First-principles data

crystal; case; functional; remark; areal density of contacts between oxygen in the film and rhodium in the electrode [per nm²]; length of the shortest contact between oxygen in the film and rhodium in the electrode [Å]; ⟨d⟩ of O(film)–Rh(electrode) contacts [Å]; areal density of contacts between zirconium in the film and rhodium in the electrode [per nm²]; length of the shortest contact between zirconium in the film and rhodium in the electrode [Å]; ⟨d⟩ of Zr(film)–Rh(electrode) contacts [Å]
MFM capacitor at 0 V (ferroelectric: tetragonal P4mm PbZr0.5Ti0.5O3 (001), both electrodes: Rh (001)); 16 cation planes thick, ending in (Zr,Ti)O2 below and PbO above, ordered alloy, fcc Rh strained to fit the film, single domain, polarized toward the top interface, at the interface that the polarization points away from; r2SCAN+rVV10; "not checked against measurements; the electrode is strained by up to 6.0%"; 12.6; 2.06; 2.07; 15.7; 2.70; 3.23